First-principles data

* first transition state in the aqueous cleavage of the Si-Sb bond of Si(OH)3-SbH2 (a cluster model of antimony-doped silicon) by F⁻, 3 further explicit waters, etchant at 1 mol/L, associative path; at this point: Si-F forms: ωB97M-V/SMD//B3LYP-D4 Si(central)–Sb(leaving) Wiberg index 0.87, IAO-derived charge of the silicon center 1.54 e, IAO atomic charge on the departing Sb atom 0.07 e, Wiberg bond order (WBO) of the forming silicon–fluorine bond 0.22